crystal & case & method & remark & ¹⁷O quadrupole coupling C_Q (eQV_zz/h) [MHz] \\
\hline
amorphous InGaZnO4 of low density (4.75 g/cm³) & O atom (bonded to 2 In and 1 Ga; 3.81 Å from the defect) at interstitial H (charge -1; as H on metal; nearest metals In at 1.7 Å, Ga at 2.8 Å, Ga at 3.5 Å and Zn at 3.7 Å) & LAK on r2SCAN geometries & such values missed their lab check; a learned potential made the glass; usually not the lowest form at this charge & 5.51 \\